Simulation summary

According to r2SCAN+rVV10, monoclinic (P21/c) HfO2 with Y on 12.5% of the cation sites, Ce on 6.25% of the cation sites and compensating vacancies on 3.12% of the O sites (stress-free, one quasi-random Hf26Y4Ce2O62 cell) (remark: not checked against measurements) has a mean high-frequency relative permittivity of 4.56.
At the r2SCAN+rVV10 level, Gd-doped, O-deficient tetragonal Hf0.5Zr0.5O2 (P42/nmc) with Gd on 6.25% of cation sites and compensating vacancies on 1.56% of O sites (film constrained in plane to the (111) net of the polar phase, biaxially strained by 0%, own lowest-energy orientation, alloy modeled by one Hf15Zr15Gd2O63 SQS) (remark: not checked against measurements; the tetragonal cell is distorted, and is tetragonal only on average) shows a mean high-frequency relative permittivity of 4.87.
According to PBEsol, monoclinic (P21/c) HfO2 with Al on 12.5% of the cation sites and compensating vacancies on 3.12% of the O sites, with the dopants clustered on neighbouring sites (stress-free, Hf28Al4O62 cell) (remark: not checked against measurements) has a mean high-frequency relative permittivity of 4.74.
According to LDA, Gd-doped, O-deficient tetragonal ZrO2 (P42/nmc) with Gd on 6.25% of cation sites and compensating vacancies on 1.56% of O sites (film constrained in plane to the (001) net of the polar phase, biaxially strained by +3%, own lowest-energy orientation, alloy modeled by one Zr30Gd2O63 SQS) (remark: not checked against measurements; the tetragonal cell is distorted, and is tetragonal only on average) has a mean high-frequency relative permittivity of 5.25.
At the LDA level, polar orthorhombic (Pca21) HfO2 with Gd on 6.25% of the cation sites and Ta on 6.25% of the cation sites (stress-free, one quasi-random Hf28Gd2Ta2O64 cell) (remark: not checked against measurements) shows a mean high-frequency relative permittivity of 5.21.
At the LDA level, La-doped, O-deficient tetragonal HfO2 (P42/nmc) with La on 6.25% of cation sites and compensating vacancies on 1.56% of O sites (film constrained in plane to the (111) net of the polar phase, biaxially strained by +1%, own lowest-energy orientation, alloy modeled by one Hf30La2O63 SQS) (remark: not checked against measurements; the tetragonal cell is distorted, and is tetragonal only on average) shows a mean high-frequency relative permittivity of 5.12.
At the LDA level, tetragonal (P42/nmc) Hf0.5Zr0.5O2 with Sc on 6.25% of the cation sites, compensating vacancies on 1.56% of the O sites and uncompensated vacancies on 3.12% of the O sites (stress-free, one quasi-random Hf15Zr15Sc2O61 cell) (remark: not checked against measurements) shows a mean high-frequency relative permittivity of 5.91.
At the r2SCAN+rVV10 level, tetragonal (P42/nmc) HfO2 co-doped with Gd on 3.12% and Sc on 3.12% of the cation sites, with compensating vacancies on 1.56% of the O sites (zero pressure, one Hf30GdScO63 SQS) (remark: not checked against measurements; the tetragonal cell is distorted, and is tetragonal only on average) shows a mean high-frequency relative permittivity of 4.70.
According to r2SCAN, Mg-doped, O-deficient tetragonal HfO2 (P42/nmc) with Mg on 6.25% of cation sites and compensating vacancies on 3.12% of O sites (film constrained in plane to the (111) net of the polar phase, biaxially strained by +2%, own lowest-energy orientation, alloy modeled by one Hf30Mg2O62 SQS) (remark: not checked against measurements; the tetragonal cell is distorted, and is tetragonal only on average) has a mean high-frequency relative permittivity of 4.57.
At the PBEsol level, tetragonal (P42/nmc) HfO2 co-doped with Y on 3.12% and Sc on 3.12% of the cation sites, with compensating vacancies on 1.56% of the O sites (zero pressure, one Hf30YScO63 SQS) (remark: not checked against measurements; the tetragonal cell is distorted, and is tetragonal only on average) shows a mean high-frequency relative permittivity of 5.08.
According to HSE06, Nd-doped, O-deficient tetragonal ZrO2 (P42/nmc) with Nd on 18.8% of cation sites and compensating vacancies on 4.69% of O sites (zero pressure, one Zr26Nd6O61 SQS) (remark: not checked against measurements; the tetragonal cell is distorted, and is tetragonal only on average; nearer to cubic than to tetragonal) has a mean high-frequency relative permittivity of 4.56.
At the LDA level, monoclinic (P21/c) ZrO2 with Lu on 3.12% of the cation sites and Ta on 3.12% of the cation sites (stress-free, one quasi-random Zr30LuTaO64 cell) (remark: not checked against measurements) shows a mean high-frequency relative permittivity of 5.31.
At the r2SCAN level, polar orthorhombic (Pca21) ZrO2 with Mg on 6.25% of the cation sites and compensating vacancies on 3.12% of the O sites ((111)-oriented film at 0% biaxial strain, single Zr30Mg2O62 special quasirandom structure) (remark: not checked against measurements) shows a mean high-frequency relative permittivity of 4.87.
At the r2SCAN level, tetragonal (P42/nmc) Hf0.25Zr0.75O2 (stress-free, one quasi-random Zr24Hf8O64 cell) (remark: not checked against measurements) shows a mean high-frequency relative permittivity of 4.99.
At the PBEsol level, (Gd, Nb) co-doped monoclinic ZrO2 (P21/c) with 3.12% Gd and 3.12% Nb on the cation sites (zero pressure, one Zr30GdNbO64 SQS) (remark: not checked against measurements) shows a mean high-frequency relative permittivity of 5.34.
According to PBEsol, Ba-doped, O-deficient tetragonal ZrO2 (P42/nmc) with Ba on 3.12% of cation sites and compensating vacancies on 1.56% of O sites (film constrained in plane to the (001) net of the polar phase, biaxially strained by -1%, own lowest-energy orientation, alloy modeled by one Zr31BaO63 SQS) (remark: not checked against measurements) has a mean high-frequency relative permittivity of 5.52.
At the LDA level, polar orthorhombic ZrO2 (space group 29) with a cation-site C fraction of 6.25% (zero pressure, one Zr30C2O64 SQS) (remark: not checked against measurements) shows a mean high-frequency relative permittivity of 5.32.
At the LDA level, monoclinic (P21/c) HfO2 with Al on 6.25% of the cation sites and compensating vacancies on 1.56% of the O sites (stress-free, one quasi-random Hf30Al2O63 cell) (remark: not checked against measurements) shows a mean high-frequency relative permittivity of 4.87.
According to PBEsol, Ti-doped monoclinic HfO2 (P21/c) with 25% of cation sites substituted (zero pressure, one Hf24Ti8O64 SQS) (remark: not checked against measurements) has a mean high-frequency relative permittivity of 5.52.
According to r2SCAN+rVV10, monoclinic (P21/c) HfO2 with Y on 12.5% of the cation sites and compensating vacancies on 3.12% of the O sites, with the dopants filling adjacent cation planes in turn, normal to the polar phase's a axis (Hf28Y4O62 cell at its equilibrium lattice parameters) (remark: not checked against measurements) has a mean high-frequency relative permittivity of 4.45.
At the LDA level, the tetragonal P42/nmc phase of ZrO2 with 12.5% of its cations replaced by Si atoms clustered on adjacent sites (Zr28Si4O64 cell at its equilibrium lattice parameters) (remark: not checked against measurements; the tetragonal cell is distorted, and is tetragonal only on average) shows a mean high-frequency relative permittivity of 5.32.
According to r2SCAN, orthorhombic Pca2_1 HfO2 with Y and Ti on 6.25% and 3.12% of the cation sites and compensating V_O on 1.56% of the O sites (zero pressure, one Hf29Y2TiO63 SQS) (remark: not checked against measurements) has a mean high-frequency relative permittivity of 4.69.
At the HSE06 level, Tm-doped, O-deficient tetragonal HfO2 (P42/nmc) with Tm on 12.5% of cation sites and compensating vacancies on 3.12% of O sites (zero pressure, one Hf28Tm4O62 SQS) (remark: not checked against measurements; the tetragonal cell is distorted, and is tetragonal only on average; the cell is held, and may deform if free; nearer to cubic than to tetragonal) shows a mean high-frequency relative permittivity of 4.35.
At the r2SCAN+rVV10 level, Ca-doped, O-deficient tetragonal Hf0.5Zr0.5O2 (P42/nmc) with Ca on 6.25% of cation sites and compensating vacancies on 3.12% of O sites (film constrained in plane to the (001) net of the polar phase, biaxially strained by -2%, own lowest-energy orientation, alloy modeled by one Hf15Zr15Ca2O62 SQS) (remark: not checked against measurements; the tetragonal cell is distorted, and is tetragonal only on average) shows a mean high-frequency relative permittivity of 4.80.
According to r2SCAN+rVV10, Ga-doped, O-deficient tetragonal Hf0.75Zr0.25O2 (P42/nmc) with Ga on 6.25% of cation sites and compensating vacancies on 1.56% of O sites (zero pressure, one Hf23Zr7Ga2O63 SQS) (remark: not checked against measurements; the tetragonal cell is distorted, and is tetragonal only on average; the cell is held, and may deform if free) has a mean high-frequency relative permittivity of 4.76.
At the LDA level, Sc-doped, O-deficient tetragonal Hf0.5Zr0.5O2 (P42/nmc) with Sc on 6.25% of cation sites and compensating vacancies on 1.56% of O sites (film constrained in plane to the (111) net of the polar phase, biaxially strained by 0%, own lowest-energy orientation, alloy modeled by one Hf15Zr15Sc2O63 SQS) (remark: not checked against measurements) shows a mean high-frequency relative permittivity of 5.37.
At the r2SCAN level, yttrium and tantalum co-doped tetragonal-phase ZrO2 (P42/nmc), at 6.25% and 6.25% of cation sites, respectively (zero pressure, one Zr28Y2Ta2O64 SQS) (remark: not checked against measurements) shows a mean high-frequency relative permittivity of 5.03.
According to HSE06, Gd,Sc-codoped m-Hf0.5Zr0.5O2 (P21/c), 6.25% Gd and 6.25% Sc per cation site, compensating V_O on 3.12% of O sites (zero pressure, one Hf14Zr14Gd2Sc2O62 SQS) (remark: not checked against measurements) has a mean high-frequency relative permittivity of 4.27.
According to LDA, polar orthorhombic (Pca21) Hf0.5Zr0.5O2 with La on 6.25% of the cation sites, Si on 3.12% of the cation sites and compensating vacancies on 1.56% of the O sites (stress-free, one quasi-random Zr15Hf14La2SiO63 cell) (remark: not checked against measurements) has a mean high-frequency relative permittivity of 5.21.
According to HSE06, Al:ZrO2 (polar Pca2_1, 12.5% cation substitution, adjacent cation planes ⊥ a filled in sequence, compensating vacancies on 3.12% of O sites) (Zr28Al4O62 cell at its equilibrium lattice parameters) (remark: not checked against measurements; the polar phase is strongly distorted; the cell is held, and may deform if free) has a mean high-frequency relative permittivity of 4.47.
According to r2SCAN+rVV10, polar orthorhombic (Pca21) Hf0.5Zr0.5O2 with Cr on 18.8% of the cation sites and compensating vacancies on 4.69% of the O sites (zero pressure, one Hf13Zr13Cr6O61 SQS) (remark: not checked against measurements; the cell is held, and may deform if free) has a mean high-frequency relative permittivity of 5.00.
According to PBEsol, Ba-doped, O-deficient tetragonal Hf0.5Zr0.5O2 (P42/nmc) with Ba on 3.12% of cation sites and compensating vacancies on 1.56% of O sites (film constrained in plane to the (111) net of the polar phase, biaxially strained by -1%, own lowest-energy orientation, alloy modeled by one Zr16Hf15BaO63 SQS) (remark: not checked against measurements; the tetragonal cell is distorted, and is tetragonal only on average) has a mean high-frequency relative permittivity of 5.33.